compound, case, method, remark, "initial-state part of the Si 2p3/2 shift (relative to Si bonded to H and 3 N in gaseous SiH(NMe2)3, after adding the adsorbate-free surface's work function) [eV]"
"fully NH-covered TiN(111), with NH on the N sites that continue the bulk lattice", "Si atom (in C4H13N2Si; bonded to H and 2 N, and to N of the surface) of the adsorbed product of the step N-H* + SiH(NMe2)3 → N-SiH(NMe2)2* + HNMe2, coverage = 1.08/nm2", r2SCAN ΔSCF on r2SCAN+rVV10 geometries, not checked against measurements; an idealized termination; the product may have lower forms, -0.29